## P-WCu2S4
r2SCAN and r2SCAN+rVV10 results
remark: signs depend on the cell's orientation
ionic Pockels coefficient r41: 0.02 pm/V
ionic Pockels coefficient r63: 0.21 pm/V

## Ga5AgS8 [P-42m]
DFT (r2SCAN) results
rms atomic displacement of silver per Cartesian direction at 298 K: 0.157 Å
rms atomic displacement of gallium per Cartesian direction at 298 K: 0.098 Å
rms atomic displacement of sulfur per Cartesian direction at 298 K: 0.101 Å

## K3Ta3O12B2 [P-62m], electrons
HSE06 with spin–orbit coupling results
thermoelectric power at 900 K and a carrier density of 1e+18 cm⁻³: -618 μV K⁻¹
thermoelectric power at 900 K and a carrier density of 1e+19 cm⁻³: -422 μV K⁻¹
thermoelectric power at 900 K and a carrier density of 1e+20 cm⁻³: -237 μV K⁻¹
thermoelectric power at 900 K and a carrier density of 1e+21 cm⁻³: -101 μV K⁻¹

## MoDyB4 [Pbam]
DFT (r2SCAN) results
average Dy vibrational frequency ω_av: 141 cm-1
average Mo vibrational frequency ω_av: 250 cm-1
average B vibrational frequency ω_av: 609 cm-1